crystal, space group, system, method, result
Ruddlesden-Popper strontium orthostannate, "I4/mmm, No. 139", "biaxial ε_∥ = -2%, (100) plane", rigid-ion Morse (force field), volume 14.6 Å³/atom
Hf2TiVO8, Pm, +0.75% biaxial strain in the (010) plane, PBEsol, lattice constant a 6.223 Å; lattice constant b 3.819 Å; lattice constant c 9.309 Å; density 4.386 g/cm³; mean distance to the nearest neighbour 1.874 Å; shortest distance from Hf to its first shell of neighbours 1.916 Å